DFT results

α-cristobalite SiO2(101) with a single-silanol density of 4.9 nm⁻², band of the O-H stretch of weakly hydrogen-bonded OH bonded to Si (one mode per cell) at the reacting site after the step O-HfI3* + H → O-HfI2* + HI (earlier: HfI4 binds at O-H and loses I as HI), 1.6 nm² surface cell; DFT-PBEsol (remark: the product may have lower forms); mean length of the stretching bonds 0.989 Å